TaWS3Te (Cm) by rVV10 → formation energy per atom -0.8 eV per atom
ordered Sn0.6Si0.2Ge0.2 (Imma) by DFT-r2SCAN → longitudinal sound velocity vl (polycrystalline) 4.346 km s⁻¹, shear sound speed (polycrystalline) 2.523 km s⁻¹, Debye temperature (elastic) 270.3 K
YTaN2 (R-3m), (10-10) surface, 4.6 Å film by DFT-PBEsol → specific surface energy 2.5 J m-2
ZrTa2SiC4 (P3m1) by DFT-r2SCAN → density of states within about 0.4 eV of the Fermi energy 0.432 states/eV per atom
Sc6Rh5Ge (Immm), (001) surface, 13.7 Å film by DFT (LDA) → density of states within about 0.2 eV of the Fermi energy 0.567 states/eV per atom
SrCuBiS3 (P21/m), (001) facet, 8.4 Å thick by DFT-r2SCAN → calculated direct gap Eg,dir 1.790 eV
W5Mo4, slab cut parallel to the (100) plane, ~9 Å thick, outermost W replaced by Ru by DFT-r2SCAN → density of states within about 0.2 eV of the Fermi energy 0.734 states/eV per atom
Hf5TaFe4 (P4/mmm) by DFT-r2SCAN → K0 172 GPa